Computed values

crystal; space group; theory; E_form [eV/atom]
tetragonal intermetallic Os4Ni5; No. 139; HSE06; 0.3